We ran VASP (PBEsol) on Ge-doped GaAs (2.3×10¹³ cm⁻³) under +0.6% strain and found that its binding energy is 20.5 meV, its rms radius is 4.52 nm and its freeze-out temperature is 31.9 K. We ran VASP (PBEsol) on +0.5% strained InP with Mg doping of 2 × 10¹⁶ cm⁻³ and found that its binding energy is 29.3 meV, its rms radius is 3.40 nm and its freeze-out temperature is 95.1 K. We ran VASP (r²SCAN) on GaP containing 1×10¹⁵ magnesium atoms per cm³ and subjected to +0.5% strain and found that its binding energy is 45.5 meV, its rms radius is 2.47 nm and its freeze-out temperature is 82.0 K. When boron-doped silicon (3×10¹⁴ cm⁻³) at a strain of −0.55% is calculated with VASP (PBEsol), the binding energy is 36.0 meV, the rms radius is 2.99 nm and the freeze-out temperature is 59.5 K.